Crystal	Symmetry	System	Functional	Remark	Defect formation energy [eV]
PtAuAl4	P4/mmm	neutral Au vacancy, 24-atom cell, from the pure elements	LDA	doubtful: it includes the strain energy of another functional's geometry	3.20
Mg2ZnO3	P-3m1	neutral H interstitial, 24-atom cell, from the pure elements	MACE-MPA-0 (machine-learned potential)	-	2.11
tetragonal MgPd<sub>14</sub>In	P4/mmm, no. 123	neutral O interstitial, 32-atom cell, from the pure elements	GGA-PBEsol	-	0.50
monoclinic ScBi<sub>3</sub>S<sub>6</sub>	P2<sub>1</sub>/m, no. 11	neutral Bi on the Sc site, 40-atom cell, from the pure elements	LDA	doubtful: it includes the strain energy of another functional's geometry	3.48
monoclinic PdAgS<sub>4</sub>	P2/c, no. 13	neutral vacant Pd site, 24-atom cell, from the pure elements	r²SCAN	doubtful: the cell's symmetry or starting geometry may have kept it from a lower structure	2.07
triclinic Pt<sub>4</sub>Pd<sub>5</sub>In<sub>4</sub>	P-1, no. 2	neutral vacant Pd site (site 3 of 3), 26-atom cell, from the pure elements	r²SCAN	-	1.05
monoclinic In<sub>6</sub>GaP<sub>6</sub>Sb	Cm, no. 8	neutral Ga on the In site (site 1 of 6), 42-atom cell, from the pure elements	PET-OMAD-S (machine-learned potential)	-	-0.24
tetragonal MgRh<sub>2</sub>In	P4/mmm, no. 123	neutral In on the Rh site, 32-atom cell, from the pure elements	GGA-PBEsol	-	1.16
monoclinic Ga<sub>5</sub>AlAs<sub>2</sub>Sb<sub>4</sub>	Pm, no. 6	neutral Sb self-interstitial, 24-atom cell, from the pure elements	r2SCAN+D3(BJ)	-	3.43
rhombohedral Ta<sub>2</sub>Nb<sub>2</sub>MoSe<sub>10</sub>	R3m, no. 160	neutral vacant Se site (site 8 of 10), 45-atom cell, from the pure elements	vdW-DF	doubtful: it includes the strain energy of another functional's geometry	2.26
monoclinic Lu<sub>2</sub>TaNbO<sub>8</sub>	P2, no. 3	neutral vacant Lu site (site 2 of 2), 24-atom cell, from the pure elements	BEEF-vdW	doubtful: it includes the strain energy of another functional's geometry	14.03
RbNiInCl6	P312	neutral Cl interstitial, 27-atom cell, from the pure elements	MACE-MPA-0 (machine-learned potential)	-	0.21
monoclinic VW<sub>3</sub>Cr<sub>2</sub>B<sub>4</sub>	C2, no. 5	neutral vacant B site (site 1 of 3), 30-atom cell, from the pure elements	HSE	doubtful: it includes the strain energy of another functional's geometry	1.69
cubic Y<sub>4</sub>FeGa<sub>12</sub>	Im-3m, no. 229	neutral Y self-interstitial, 34-atom cell, from the pure elements	r²SCAN	doubtful	2.61
V5B2P	I4/mcm	neutral P vacancy, 32-atom cell, from the pure elements	GGA-PBEsol	-	6.26
In3Al5PAs7	Pm	neutral P interstitial, 32-atom cell, from the pure elements	HSE	doubtful: it includes the strain energy of another functional's geometry	3.33
Mn5B2Ge	Fmmm	neutral B-on-Ge antisite, 32-atom cell, from the pure elements	r²SCAN	doubtful: it includes the strain energy of another functional's geometry	-0.81
trigonal Pb<sub>5</sub>SnS<sub>5</sub>Te	P3m1, no. 156	neutral Li interstitial, 36-atom cell, from the pure elements	r2SCAN+rVV10+SOC	-	-0.89
tetragonal RuPt<sub>6</sub>Pd	P4/mmm, no. 123	neutral vacant Pt site (next to 8 Pt and 4 Ru), 32-atom cell, from the pure elements	HSE	doubtful: it includes the strain energy of another functional's geometry	0.82
hexagonal lithium carbonate	P6<sub>3</sub>/mcm, no. 193	neutral vacant C site, 36-atom cell, from the pure elements	mBEEF	doubtful: it includes the strain energy of another functional's geometry	6.26
Ti6PdSn	Pm-3	neutral Ti vacancy, 32-atom cell, from the pure elements	r²SCAN	-	2.35
orthorhombic CdZn<sub>3</sub>Se<sub>2</sub>Te<sub>2</sub>	Pmm2, no. 25	neutral vacant Zn site (next to 4 Te), 32-atom cell, from the pure elements	optPBE-vdW	doubtful: it includes the strain energy of another functional's geometry	1.84
tetragonal TiTaCu<sub>2</sub>Ge<sub>4</sub>	P4mm, no. 99	neutral vacant Ge site (next to 4 Ge, 2 Ta and 2 Ti), 32-atom cell, from the pure elements	AM05	doubtful: it includes the strain energy of another functional's geometry	1.51
tetragonal Ga<sub>4</sub>P<sub>2</sub>AsSb	P-4m2, no. 115	neutral As on the Ga site (next to 2 P and 2 Sb), 32-atom cell, from the pure elements	SevenNet-l3i5+D3(BJ) (machine-learned potential)	-	1.34
rhombohedral Al<sub>6</sub>As<sub>5</sub>Sb	R3, no. 146	neutral Sb on the As site (site 2 of 3), 48-atom cell, from the pure elements	HSE	-	0.80
cubic ZnGaBi	F-43m, no. 216	neutral Zn on the Bi site, 24-atom cell, from the pure elements	GGA-PBEsol	doubtful	0.37
orthorhombic Ga<sub>6</sub>PAs<sub>4</sub>Sb	Pmm2, no. 25	neutral vacant Ga site (site 4 of 6), 24-atom cell, from the pure elements	r²SCAN	doubtful	3.46
monoclinic Rb<sub>2</sub>KYF<sub>6</sub>	P2<sub>1</sub>/c, no. 14	neutral vacant Y site, 40-atom cell, from the pure elements	PET-OMat-S (machine-learned potential)	-	17.95
orthorhombic Y<sub>4</sub>ZnGa<sub>3</sub>	Pmm2, no. 25	neutral vacant Zn site, 32-atom cell, from the pure elements	r²SCAN	-	1.62
tetragonal ZrTiSi	P4/nmm, no. 129	neutral N interstitial, 24-atom cell, from the pure elements	SevenNet-l3i5 (machine-learned potential)	-	-2.76
PdCu4In	F-43m	neutral H interstitial, 24-atom cell, from the pure elements	SevenNet-0 (machine-learned potential)	-	0.15
tetragonal CeNiB<sub>4</sub>	I4/mmm, no. 139	neutral vacant Ce site (20-fold site), 24-atom cell, from the pure elements	r2SCAN+rVV10	-	6.14